Compound	Case	Functional	Remark	Result
amorphous In-Zn oxide (In:Zn = 2:1)	In atom (bonded to 5 O; 3.22 Å from the defect) at interstitial H (charge +1; as a hydroxyl; nearest metals Zn at 2.3 Å, In at 2.6 Å, In at 2.7 Å, In at 2.7 Å and In at 2.8 Å)	r2SCAN meta-GGA	such values missed their lab check, which had only other elements; a learned potential made the glass; the structure isn't a minimum in HSE06	quadrupole coupling constant C_Q of ¹¹⁵In -142 MHz; electric-field-gradient (EFG) asymmetry η 0.55
In<sub>2</sub>O<sub>3</sub> in the amorphous phase	In atom (bonded to 5 O; to 6 O without the defect; 2.72 Å from the defect) at an O vacancy (charge +2; the missing O was bonded to 4 In; nearest metals In at 2.3 Å, In at 2.5 Å, In at 2.5 Å, In at 2.7 Å and In at 3.7 Å)	r2SCAN meta-GGA	such values missed their lab check, which had only other elements; a learned potential made the glass; the sign means little, as η is near 1	quadrupole coupling constant C_Q of ¹¹⁵In -249 MHz; electric-field-gradient (EFG) asymmetry η 0.97
amorphous 3:2:1 indium-gallium-zinc oxide	In atom (bonded to 5 O and 1 H; to 6 O without the defect; 2.02 Å from the defect) at an O vacancy holding one H (charge +1; as H on metal; the missing O was bonded to 1 In, 1 Ga and 1 Zn; nearest metals Ga at 1.8 Å, In at 2.1 Å, Zn at 2.3 Å, Ga at 3.1 Å and In at 3.7 Å)	r2SCAN meta-GGA	such values missed their lab check, which had only other elements; a learned potential made the glass	quadrupole coupling constant C_Q of ¹¹⁵In 186 MHz; electric-field-gradient (EFG) asymmetry η 0.40
amorphous In-Ga-Zn oxide (In:Ga:Zn = 5:1:6)	In atom (bonded to 5 O; 3.63 Å from the defect) at an O vacancy holding two H (charge 0; as two H on metals; the missing O was bonded to 1 In and 2 Zn; nearest metals Zn at 1.9 Å, In at 2.1 Å, Zn at 2.1 Å, Zn at 2.8 Å and Zn at 3.0 Å)	LAK on r2SCAN geometries	such values missed their lab check, which had only other elements; a learned potential made the glass; includes a lasting rearrangement of the glass	quadrupole coupling constant C_Q of ¹¹⁵In 277 MHz
amorphous oxide of In and Zn in the atomic ratio 1:1	In atom (bonded to 6 O; 2.93 Å from the defect) at interstitial H (charge -1; as H on metal; nearest metals Zn at 1.6 Å, Zn at 1.6 Å, In at 2.9 Å, In at 2.9 Å and In at 3.2 Å)	r2SCAN meta-GGA	such values missed their lab check, which had only other elements; a learned potential made the glass; usually not the lowest form at this charge; includes a lasting rearrangement of the glass; the sign means little, as η is near 1	quadrupole coupling constant C_Q of ¹¹⁵In 197 MHz; electric-field-gradient (EFG) asymmetry η 0.98
amorphous oxide of In and Ga in the atomic ratio 1:5	In atom (bonded to 6 O; 2.56 Å from the defect) at interstitial H (charge +1; as a hydroxyl; nearest metals Ga at 2.2 Å, Ga at 2.5 Å, In at 2.6 Å, Ga at 2.8 Å and Ga at 3.0 Å)	r2SCAN meta-GGA	such values missed their lab check, which had only other elements; a learned potential made the glass	quadrupole coupling constant C_Q of ¹¹⁵In 67 MHz; electric-field-gradient (EFG) asymmetry η 0.68
amorphous oxide of In and Zn in the atomic ratio 5:1	In atom (bonded to 6 O at 2.07 to 2.39 Å) (the lower in coupling of 2 such), defect-free, melt-quenched sample 3	r2SCAN meta-GGA	such values missed their lab check, which had only other elements; a learned potential made the glass	quadrupole coupling constant C_Q of ¹¹⁵In -297 MHz; electric-field-gradient (EFG) asymmetry η 0.44
amorphous oxide of In and Ga in the atomic ratio 1:2	In atom (bonded to 6 O; to 5 O without the defect; 2.84 Å from the defect) at interstitial H (charge -1; as a hydroxyl; nearest metals Ga at 2.3 Å, In at 2.5 Å, In at 2.5 Å, In at 2.8 Å and Ga at 3.1 Å)	LAK on r2SCAN geometries	such values missed their lab check, which had only other elements; a learned potential made the glass; metals trap two of the electrons, and in HSE06 such forms are almost never as stable as charge +1; includes a lasting rearrangement of the glass	quadrupole coupling constant C_Q of ¹¹⁵In 68 MHz
amorphous 3:1:2 indium-gallium-zinc oxide	In atom (bonded to 6 O; to 5 O without the defect; 3.85 Å from the defect) at an O vacancy with one H 4.0 Å away (charge -1; as H on metal; the missing O was bonded to 2 In and 2 Zn; the metals nearest to the vacant site are In at 1.3 Å, In at 1.7 Å, In at 2.8 Å, Zn at 3.8 Å and Ga at 3.8 Å)	r2SCAN meta-GGA	such values missed their lab check, which had only other elements; a learned potential made the glass; metals trap two of the electrons, and in HSE06 such forms are almost never as stable as charge +1	quadrupole coupling constant C_Q of ¹¹⁵In 184 MHz; electric-field-gradient (EFG) asymmetry η 0.81
amorphous oxide of In and Ga in the atomic ratio 2:1	In atom (bonded to 5 O at 2.08 to 2.24 Å), defect-free, melt-quenched sample 3	r2SCAN meta-GGA	such values missed their lab check, which had only other elements; a learned potential made the glass	quadrupole coupling constant C_Q of ¹¹⁵In 153 MHz; electric-field-gradient (EFG) asymmetry η 0.29
amorphous 2:3:1 indium-gallium-zinc oxide	In atom (bonded to 5 O; 2.74 Å from the defect) at an O vacancy holding two H (charge +2; as one H on metal and a hydroxyl; the missing O was bonded to 2 In and 2 Ga; nearest metals Ga at 1.9 Å, Ga at 2.4 Å, In at 2.5 Å, In at 3.0 Å and In at 3.4 Å)	HSE06 on r2SCAN geometries	such values missed their lab check, which had only other elements; a learned potential made the glass	quadrupole coupling constant C_Q of ¹¹⁵In 239 MHz
amorphous In-Ga-Zn oxide (In:Ga:Zn = 4:1:1)	In atom (bonded to 5 O; 2.26 Å from the defect) at an O vacancy holding one H (charge +1; as H on metal; the missing O was bonded to 4 In; nearest metals In at 2.1 Å, In at 2.2 Å, In at 2.3 Å, In at 2.8 Å and In at 3.8 Å)	r2SCAN meta-GGA	such values missed their lab check, which had only other elements; a learned potential made the glass	quadrupole coupling constant C_Q of ¹¹⁵In 253 MHz; electric-field-gradient (EFG) asymmetry η 0.47